DFT results

| Formula | Space group | Method | Remark | E_form [eV per atom] |
|---|---|---|---|---|
| Ta4Si3Ge | #47 | AM05 | doubtful: it includes the strain energy of another functional's geometry | -0.3 |